Relaxed structures from a DFT study of these cases, among others:
- a parallel bilayer of CdI2-type CaBr2 in AbC AbC stacking; sites lettered from the bottom, anions in capitals
- a parallel bilayer of CdI2-type CaBr2 in AbC BcA stacking; sites lettered from the bottom, anions in capitals
- a parallel bilayer of CdI2-type CaBr2 midway between AbC AbC and AbC BcA stacking; sites lettered from the bottom, anions in capitals
- a parallel bilayer of CdI2-type CaBr2 in AbC CaB stacking; sites lettered from the bottom, anions in capitals
- a parallel bilayer of CdI2-type CaBr2 sliding from AbC AbC to AbC BcA stacking; sites lettered from the bottom, anions in capitals
- a parallel bilayer of CdI2-type CaBr2 with its upper layer shifted 1/6 of the cell's long diagonal from AbC CaB stacking; sites lettered from the bottom, anions in capitals
- a parallel bilayer of CdI2-type CaBr2 with its upper layer shifted 5/12 of the cell's long diagonal from AbC CaB stacking; sites lettered from the bottom, anions in capitals
- a parallel bilayer of CdI2-type CaBr2 with its upper layer shifted 7/12 of the cell's long diagonal from AbC CaB stacking; sites lettered from the bottom, anions in capitals

They can include metastable forms, forms that only their symmetry keeps from distorting, and reference structures, such as a clean host or a free molecule. Many lattices were held, and may come from another functional.

A free-standing sheet (4 Br and 2 Ca atoms), relaxed in r2SCAN+rVV10:
6
Lattice="3.6573 -2.1115 0 3.6573 2.1115 0 0 0 24" pbc="T T F"
Br 0 0 6.913
Ca 2.438 0 8.482
Br 4.876 0 10.052
Br 4.876 0 13.948
Ca 0 0 15.518
Br 2.438 0 17.087

A free-standing sheet (4 Br and 2 Ca atoms), relaxed in r2SCAN+rVV10 with the layers' lateral shift held:
6
Lattice="3.6573 -2.1115 0 3.6573 2.1115 0 0 0 24" pbc="T T F"
Br 0.005 0 7.053
Ca 2.44 0 8.622
Br 4.87 0 10.191
Br 6.102 0 13.809
Ca 1.217 0 15.378
Br 3.653 0 16.947

A free-standing sheet (4 Br and 2 Ca atoms), relaxed in r2SCAN+rVV10:
6
Lattice="3.6573 -2.1115 0 3.6573 2.1115 0 0 0 24" pbc="T T F"
Br 0 0 7.284
Ca 2.438 0 8.853
Br 4.876 0 10.422
Br 0 0 13.578
Ca 2.438 0 15.147
Br 4.876 0 16.716

A free-standing sheet (4 Br and 2 Ca atoms), relaxed in r2SCAN+rVV10 with the layers' lateral shift held:
6
Lattice="3.6573 -2.1115 0 3.6573 2.1115 0 0 0 24" pbc="T T F"
Br 7.312 0 7.242
Ca 2.437 0 8.811
Br 4.88 0 10.38
Br 0.606 0 13.62
Ca 3.049 0 15.189
Br 5.489 0 16.758

A free-standing sheet (4 Br and 2 Ca atoms), relaxed in r2SCAN+rVV10 with the layers' lateral shift held:
6
Lattice="3.6573 -2.1115 0 3.6573 2.1115 0 0 0 24" pbc="T T F"
Br 0 0 7.21
Ca 2.438 0 8.779
Br 4.877 0 10.346
Br 1.219 0 13.654
Ca 3.657 0 15.221
Br 6.096 0 16.79

A free-standing sheet (4 Br and 2 Ca atoms), relaxed in r2SCAN+rVV10 with the layers' lateral shift held:
6
Lattice="3.6573 -2.1115 0 3.6573 2.1115 0 0 0 24" pbc="T T F"
Br 0.003 0 7.245
Ca 2.439 0 8.814
Br 4.873 0 10.38
Br 1.832 0 13.62
Ca 4.266 0 15.186
Br 6.702 0 16.755

A free-standing sheet (4 Br and 2 Ca atoms), relaxed in r2SCAN+rVV10:
6
Lattice="3.6573 -2.1115 0 3.6573 2.1115 0 0 0 24" pbc="T T F"
Br 0 0 7.288
Ca 2.438 0 8.857
Br 4.876 0 10.423
Br 2.438 0 13.577
Ca 4.876 0 15.143
Br 0 0 16.712

A free-standing sheet (4 Br and 2 Ca atoms), relaxed in r2SCAN+rVV10 with the layers' lateral shift held:
6
Lattice="3.6573 -2.1115 0 3.6573 2.1115 0 0 0 24" pbc="T T F"
Br 7.31 0 7.053
Ca 2.437 0 8.623
Br 4.883 0 10.191
Br 3.651 0 13.809
Ca 6.097 0 15.377
Br 1.224 0 16.947

A free-standing sheet (4 Br and 2 Ca atoms), relaxed in rev-vdW-DF2:
6
Lattice="3.651 -2.1079 0 3.651 2.1079 0 0 0 24" pbc="T T F"
Br 0 0 6.922
Ca 2.434 0 8.499
Br 4.868 0 10.076
Br 4.868 0 13.924
Ca 0 0 15.501
Br 2.434 0 17.078

A free-standing sheet (4 Br and 2 Ca atoms), relaxed in rev-vdW-DF2 with the layers' lateral shift held:
6
Lattice="3.651 -2.1079 0 3.651 2.1079 0 0 0 24" pbc="T T F"
Br 0.005 0 7.055
Ca 2.436 0 8.632
Br 4.861 0 10.209
Br 6.092 0 13.791
Ca 1.215 0 15.368
Br 3.646 0 16.945

A free-standing sheet (4 Br and 2 Ca atoms), relaxed in rev-vdW-DF2:
6
Lattice="3.651 -2.1079 0 3.651 2.1079 0 0 0 24" pbc="T T F"
Br 0 0 7.273
Ca 2.434 0 8.849
Br 4.868 0 10.426
Br 0 0 13.574
Ca 2.434 0 15.151
Br 4.868 0 16.727

A free-standing sheet (4 Br and 2 Ca atoms), relaxed in rev-vdW-DF2 with the layers' lateral shift held:
6
Lattice="3.651 -2.1079 0 3.651 2.1079 0 0 0 24" pbc="T T F"
Br 7.299 0 7.234
Ca 2.433 0 8.81
Br 4.872 0 10.387
Br 0.605 0 13.613
Ca 3.044 0 15.19
Br 5.479 0 16.766

A free-standing sheet (4 Br and 2 Ca atoms), relaxed in rev-vdW-DF2 with the layers' lateral shift held:
6
Lattice="3.651 -2.1079 0 3.651 2.1079 0 0 0 24" pbc="T T F"
Br 0 0 7.202
Ca 2.434 0 8.778
Br 4.868 0 10.354
Br 1.217 0 13.646
Ca 3.651 0 15.222
Br 6.085 0 16.798

A free-standing sheet (4 Br and 2 Ca atoms), relaxed in rev-vdW-DF2 with the layers' lateral shift held:
6
Lattice="3.651 -2.1079 0 3.651 2.1079 0 0 0 24" pbc="T T F"
Br 0.002 0 7.231
Ca 2.435 0 8.808
Br 4.865 0 10.383
Br 1.829 0 13.617
Ca 4.258 0 15.192
Br 6.691 0 16.769

A free-standing sheet (4 Br and 2 Ca atoms), relaxed in rev-vdW-DF2:
6
Lattice="3.651 -2.1079 0 3.651 2.1079 0 0 0 24" pbc="T T F"
Br 0 0 7.272
Ca 2.434 0 8.848
Br 4.868 0 10.422
Br 2.434 0 13.578
Ca 4.868 0 15.152
Br 0 0 16.728

A free-standing sheet (4 Br and 2 Ca atoms), relaxed in rev-vdW-DF2 with the layers' lateral shift held:
6
Lattice="3.651 -2.1079 0 3.651 2.1079 0 0 0 24" pbc="T T F"
Br 7.297 0 7.055
Ca 2.432 0 8.631
Br 4.875 0 10.208
Br 3.644 0 13.792
Ca 6.087 0 15.369
Br 1.222 0 16.945

A free-standing sheet (4 Br and 2 Ca atoms), relaxed in optB86b-vdW:
6
Lattice="3.6406 -2.1019 0 3.6406 2.1019 0 0 0 24" pbc="T T F"
Br 0 0 6.924
Ca 2.427 0 8.505
Br 4.854 0 10.087
Br 4.854 0 13.913
Ca 0 0 15.495
Br 2.427 0 17.076

A free-standing sheet (4 Br and 2 Ca atoms), relaxed in optB86b-vdW with the layers' lateral shift held:
6
Lattice="3.6406 -2.1019 0 3.6406 2.1019 0 0 0 24" pbc="T T F"
Br 0.005 0 7.056
Ca 2.429 0 8.637
Br 4.847 0 10.219
Br 6.075 0 13.781
Ca 1.212 0 15.363
Br 3.635 0 16.944

A free-standing sheet (4 Br and 2 Ca atoms), relaxed in optB86b-vdW:
6
Lattice="3.6406 -2.1019 0 3.6406 2.1019 0 0 0 24" pbc="T T F"
Br 0 0 7.269
Ca 2.427 0 8.85
Br 4.854 0 10.431
Br 0 0 13.569
Ca 2.427 0 15.15
Br 4.854 0 16.731

A free-standing sheet (4 Br and 2 Ca atoms), relaxed in optB86b-vdW with the layers' lateral shift held:
6
Lattice="3.6406 -2.1019 0 3.6406 2.1019 0 0 0 24" pbc="T T F"
Br 7.278 0 7.228
Ca 2.426 0 8.809
Br 4.858 0 10.391
Br 0.603 0 13.609
Ca 3.035 0 15.191
Br 5.464 0 16.772

A free-standing sheet (4 Br and 2 Ca atoms), relaxed in optB86b-vdW with the layers' lateral shift held:
6
Lattice="3.6406 -2.1019 0 3.6406 2.1019 0 0 0 24" pbc="T T F"
Br 0 0 7.202
Ca 2.427 0 8.783
Br 4.855 0 10.363
Br 1.213 0 13.637
Ca 3.641 0 15.217
Br 6.068 0 16.798

A free-standing sheet (4 Br and 2 Ca atoms), relaxed in optB86b-vdW with the layers' lateral shift held:
6
Lattice="3.6406 -2.1019 0 3.6406 2.1019 0 0 0 24" pbc="T T F"
Br 0.003 0 7.23
Ca 2.428 0 8.811
Br 4.85 0 10.39
Br 1.824 0 13.61
Ca 4.246 0 15.189
Br 6.672 0 16.77

A free-standing sheet (4 Br and 2 Ca atoms), relaxed in optB86b-vdW:
6
Lattice="3.6406 -2.1019 0 3.6406 2.1019 0 0 0 24" pbc="T T F"
Br 0 0 7.269
Ca 2.427 0 8.85
Br 4.854 0 10.429
Br 2.427 0 13.571
Ca 4.854 0 15.15
Br 0 0 16.731

A free-standing sheet (4 Br and 2 Ca atoms), relaxed in optB86b-vdW with the layers' lateral shift held:
6
Lattice="3.6406 -2.1019 0 3.6406 2.1019 0 0 0 24" pbc="T T F"
Br 7.276 0 7.056
Ca 2.425 0 8.637
Br 4.861 0 10.218
Br 3.633 0 13.782
Ca 6.07 0 15.363
Br 1.219 0 16.944

A free-standing sheet (4 Br and 2 Ca atoms), relaxed in LDA:
6
Lattice="3.5638 -2.0576 0 3.5638 2.0576 0 0 0 24" pbc="T T F"
Br 0 0 7.033
Ca 2.376 0 8.587
Br 4.752 0 10.142
Br 4.752 0 13.858
Ca 0 0 15.413
Br 2.376 0 16.967

A free-standing sheet (4 Br and 2 Ca atoms), relaxed in LDA with the layers' lateral shift held:
6
Lattice="3.5638 -2.0576 0 3.5638 2.0576 0 0 0 24" pbc="T T F"
Br 0.003 0 7.162
Ca 2.377 0 8.716
Br 4.747 0 10.271
Br 5.944 0 13.729
Ca 1.187 0 15.284
Br 3.561 0 16.838

A free-standing sheet (4 Br and 2 Ca atoms), relaxed in LDA:
6
Lattice="3.5638 -2.0576 0 3.5638 2.0576 0 0 0 24" pbc="T T F"
Br 0 0 7.399
Ca 2.376 0 8.953
Br 4.752 0 10.51
Br 0 0 13.49
Ca 2.376 0 15.047
Br 4.752 0 16.601

A free-standing sheet (4 Br and 2 Ca atoms), relaxed in LDA with the layers' lateral shift held:
6
Lattice="3.5638 -2.0576 0 3.5638 2.0576 0 0 0 24" pbc="T T F"
Br 7.125 0 7.355
Ca 2.375 0 8.909
Br 4.755 0 10.465
Br 0.591 0 13.535
Ca 2.971 0 15.091
Br 5.348 0 16.645

A free-standing sheet (4 Br and 2 Ca atoms), relaxed in LDA with the layers' lateral shift held:
6
Lattice="3.5638 -2.0576 0 3.5638 2.0576 0 0 0 24" pbc="T T F"
Br 0 0 7.321
Ca 2.376 0 8.874
Br 4.752 0 10.43
Br 1.188 0 13.57
Ca 3.564 0 15.126
Br 5.94 0 16.679

A free-standing sheet (4 Br and 2 Ca atoms), relaxed in LDA with the layers' lateral shift held:
6
Lattice="3.5638 -2.0576 0 3.5638 2.0576 0 0 0 24" pbc="T T F"
Br 0.002 0 7.355
Ca 2.377 0 8.909
Br 4.749 0 10.463
Br 1.785 0 13.537
Ca 4.157 0 15.091
Br 6.532 0 16.645

A free-standing sheet (4 Br and 2 Ca atoms), relaxed in LDA:
6
Lattice="3.5638 -2.0576 0 3.5638 2.0576 0 0 0 24" pbc="T T F"
Br 0 0 7.4
Ca 2.376 0 8.954
Br 4.752 0 10.507
Br 2.376 0 13.493
Ca 4.752 0 15.046
Br 0 0 16.6

A free-standing sheet (4 Br and 2 Ca atoms), relaxed in LDA with the layers' lateral shift held:
6
Lattice="3.5638 -2.0576 0 3.5638 2.0576 0 0 0 24" pbc="T T F"
Br 7.125 0 7.162
Ca 2.375 0 8.716
Br 4.756 0 10.271
Br 3.56 0 13.729
Ca 5.941 0 15.284
Br 1.191 0 16.838

A free-standing sheet (4 Br and 2 Ca atoms), relaxed in r2SCAN+rVV10 with the layers' lateral shift held:
6
Lattice="3.6573 -2.1115 0 3.6573 2.1115 0 0 0 24" pbc="T T F"
Br 3.657 2.106 7.139
Ca 2.438 -0.002 8.708
Br 4.877 0.008 10.277
Br 1.219 0.52 13.723
Ca 3.657 0.53 15.292
Br 6.096 0.534 16.861
